First-principles data

orthorhombic gallium monoiodide (Cmcm, #63) was studied in r²SCAN+rVV10, where its average volume per atom equals 31.7 Å³ per atom.
Within PBEsol, hexagonal Cu7Ge2(10-10) (P-62m, #189) is found to have an electron work function of 4.60 eV.
Within HSE06, MgIn2Se2I2 (R-3m) is found to have a calculated minimum direct band gap of 1.75 eV.
tetragonal vanadium oxytrifluoride (I41/a, #88) was studied in r2SCAN, where its Debye velocity vD equals 2.12 km s⁻¹, its highest acoustic velocity v_max over all propagation directions equals 4.12 km s⁻¹, its slowest speed of sound in any crystal direction equals 1.49 km s⁻¹, its acoustic impedance Z (polycrystal) equals 9.9 MRayl and its Cahill–Watson–Pohl κL,min at T = 300 K equals 0.68 W/mK.
monoclinic Pb2CdMn2Se3Br4 (C2/m, #12) was studied in HSEsol, where its formation energy from the elements equals -0.93 eV per atom.
Within r2SCAN, beta-calcium nitride(10-14) is found to have a surface formation energy of 1.07 J/m^2.
monoclinic Mo2SiTeSe5 (P2, #3) was studied in r²SCAN+rVV10 with independent particles and HSE06's gap, where its polarization-dependent absorption edge shift equals 0.83 eV, its ion-clamped dielectric constant within the independent-particle approximation (IPA) equals 9.00, its theoretical maximum solar cell efficiency for a film 500 nm thick equals 27.4 % and its optical absorption coefficient α at 589 nm equals 8.88 per μm.
Within r²SCAN+U, LiFe2CrV2O8 (P43212) is found to have a shear modulus of 73 GPa and a modulus of elasticity of 193 GPa.
hexagonal TiPdSn (P63mc, #186) was studied in r2SCAN, where its bulk modulus B0 equals 130 GPa.
tetragonal SrIr2CdBi2 (P-4m2, #115) was studied in r2SCAN, where its average volume per atom equals 24.9 Å³ per atom.
cubic Mg3ZnPo4 (P-43m, #215) was studied in r²SCAN+rVV10, where its shear modulus equals 12 GPa and its modulus of elasticity equals 33 GPa.
hexagonal La2O2S (P-3m1) was studied in r²SCAN+rVV10 with the gap of HSE06, with independent particles, where its k (film, λ = 193 nm) equals 1.04 and its thin-film refractive index (n) at λ = 193 nm equals 2.73.
Within PBEsol, monoclinic Sc3Zr2N5 (C2/m, #12) is found to have a resistivity ρ at 300 K of 11.2 micro-ohm cm.
Within r²SCAN+U, Ba2NiTeO6 (Fm-3m) is found to have a formation energy from the elements of -2.20 eV per atom.
Within r²SCAN+rVV10, TlNbSe3 (P212121) is found to have a bulk modulus B0 of 35 GPa.
Within r2SCAN, the (101) surface of Cs6Sn2O7 (P21/c) is found to have a surface formation energy of 0.24 J/m^2.
Within r²SCAN+rVV10, from the elastic constants, tetragonal BeGa2GeN4 (I-42m, #121) is found to have a longitudinal elastic wave velocity of the polycrystalline aggregate of 8.16 km s⁻¹, a shear-wave speed in the polycrystal of 4.78 km s⁻¹ and a ΘD (elastic) of 718 K.
tetragonal CuGaGeSiP4 (I-4, #82) was studied in HSE06, where its calculated Eg equals 1.55 eV.
monoclinic Rb2SnTe4 (P21/c, #14) was studied in DD-RSH-CAM with spin-orbit coupling, where its calculated difference between the lowest direct and fundamental band gaps (E_dir − Eg) in DD-RSH-CAM equals 0.07 eV.
trigonal LuSc2Se6 (P-3m1, #164) was studied in r²SCAN+rVV10, where its bulk modulus B0 equals 34 GPa.
Within DD-r²SCANH with spin-orbit coupling, monoclinic SbSe2 (C2/m, #12) is found to have a calculated Eg of 1.11 eV.
hexagonal copper(I) telluride (P63/mmc, #194) was studied in r2SCAN, where its crystal density equals 7.99 g/cm^3, its signed distance to the hull of all other phases (positive above) equals 266 meV per atom, its atomization energy per atom equals 3.16 eV per atom and its electronic density of states at the Fermi level N(EF) equals 0.54 per eV per atom. As measured, Cu2Te (phase not stated) has a density of 7.27 g/cm³ and a cohesive energy of 3.18 eV per atom (heats of formation).
monoclinic Ra4Ba2Hf5TiO18 (C2/m, #12) was studied in r²SCANh, where its calculated Eg equals 3.98 eV.
Zr2Nb5In (P4/mmm) was studied in r2SCAN, where its net magnetization equals 0.00 μB per atom.